DFT results

Al1 Cr4 Cu1 S8 (F-43m), (001) biaxial strain, ε = -1.5%; PBE0; net magnetization: 0.86 μ_B/atom
PdAu (R-3m), -1% biaxial strain in the (10-10) plane; PBEsol; perpendicular strain ε⊥ along the (10-10) normal: 1.224 %
Al3 Cu3 Ni2 (C2/m); WC; D(E) averaged from about 0.2 eV below to about 0.2 eV above EF: 0.341 states/eV per atom
Fe2 Mn1 Ni5 (C222); MEAM (force field) (remark: without LO-TO splitting); top zone-centre optical mode: 290 cm⁻¹